Calculated properties

Si₂CGe (Pmn2₁) by PBEsol => N(E) within ~0.2 eV of E_F 0.111 states/eV per atom
La₂Ni₄SiGe₃ (Amm2) by PBEsol (remark: doubtful) => N(E) within ~0.4 eV of E_F 0.738 states/eV per atom